DFT results

Formula	Symmetry	Method	Result
W3Mo2Te6Cl6	P31m	r²SCAN+rVV10	E_form -0.63 eV/atom
tetragonal lutetium oxychloride	P4/nmm	HSE06	computed energy band gap 6.56 eV
rhombohedral TlYSn2S4	R-3m	r²SCAN	magnetic moment per atom 0.00 μ_B/atom
tetragonal Na2Cu2TiS4	P42/mcm	r²SCAN+rVV10	computed energy band gap 1.58 eV